Computed values

r2SCAN+rVV10 run on cubic La3ZnCl3 (I4_132, cubic) finished: formation enthalpy = -1.70 eV atom⁻¹
r²SCAN run on Ta2Cr3Si (P63/mmc), (10-10) surface, no spin finished: surface formation energy = 3.28 J/m²
r2SCAN+U run on orthorhombic NaMgVO4 (Cmcm, orthorhombic) finished: formation enthalpy = -2.60 eV atom⁻¹
DD-r2SCANH with spin-orbit coupling run on tetragonal CuGa2AsSe2 (I-4m2, tetragonal) finished: calculated band gap = 0.65 eV
Boltzmann equation in the hybrid HSE06, with Li's mass set to 63.5 run on chalcopyrite LiInSe2 (I-42d, tetragonal), temperature: 300, mass of: Li, mass: 63.5 finished: relative coherence contribution to the lattice thermal conductivity at room temperature (BTE, HSE06, mass of one element modified) = 2.24 %, four-phonon scattering fraction for heat-carrying phonons at room temperature (BTE, HSE06, one element's mass changed) = 14.5 %, phonon mean free path at 50% cumulative lattice thermal conductivity at room temperature (BTE, HSE06, one element's mass changed) = 72.0 nm, a-axis phonon thermal conductivity κph at room temperature from HSE06 Boltzmann transport with one element's mass artificially changed = 4.30 W/(m K), lattice thermal conductivity along the b axis at room temperature from the Boltzmann transport equation in HSE06 with the atomic mass of one element changed = 4.30 W/(m K), c-axis lattice thermal conductivity κl at room temperature from Boltzmann transport with the HSE06 hybrid functional and a modified mass for one element = 5.87 W/(m K)
r²SCAN run on orthorhombic Hf3B3C (Cmcm, orthorhombic) finished: calculated band gap = 0.00 eV
r²SCAN run on tetragonal BaAuZn2Ge (I4mm, tetragonal) finished: K0 = 64 GPa
r²SCAN run on rhombohedral CaZrO3 (R3c, rhombohedral) finished: electronic dielectric constant = 4.14, frequency of the lowest Γ-point optical mode = 179 cm^-1, highest phonon frequency at Γ with the non-analytical term correction = 769 cm^-1, mean wavenumber of the polar vibrational modes = 254 cm^-1
derived from AMSET without the carriers' screening of phonons (r2SCAN's bands fitted to HSE06's, with spin-orbit coupling), and from the phonons' Boltzmann equation (r2SCAN+rVV10) run on In2Te2S (Cc), temperature: 300 finished: ZT_max (p-type, T = 600 K, κph scaled from 300 K) = 0.285
r2SCAN, of the electrons alone, at long wavelengths run on orthorhombic AlTa2O6 (Cmmm, orthorhombic) finished: refractive index = 2.889, optical anisotropy Δn = 0.785
Eliashberg theory (on r2SCAN's linear response, with PBEsol's spin-orbit correction) run on Ta2Nb2C3 (C2/m) finished: Sommerfeld coefficient γ (r2SCAN, SOC-corrected where applicable) = 8.38 mJ/(mol K²), Tc (anisotropic Eliashberg, r2SCAN, any SOC correction included) = 0.9 K, EPC constant λ = 0.43, isotropic Eliashberg Tc = 0.8 K, intrinsic London penetration depth from r²SCAN, with any correction for spin-orbit coupling = 56 nm, superconducting coherence length in the clean limit = 623 nm
Meep, on r2SCAN+rVV10 run on Ba2Mn2As2O (P63/mmc), gap: own, wavelength: 365, period: 100, width: 30, height: 150 finished: ER of the wire-grid polarizer (WGP) at 365 nm = 21.4 dB, WGP transmittance at 365 nm = 67 %